First-principles data

HISS gives MgPb$_3$S$_3$Se (Cm) a calculated smallest direct gap of 1.977 eV and a directional harmonic mean hole mass ⟨1/m$_h$*⟩⁻¹ of 0.240 m_e.
LDA predicts that HgNO$_3$I (Pnma) has a calculated smallest direct gap of 2.004 eV.
vdW-DF3-opt1 gives the (110) surface of Ca2Nb2O7 (C2/m) (16.4 Å film) a calculated smallest direct gap of 3.831 eV.
HSEsol predicts that a (11$\bar{2}$0)-oriented In$_5$NP$_2$Sb$_2$ surface (R3m) (4.2 Å thin film) has a calculated smallest direct gap of 2.116 eV.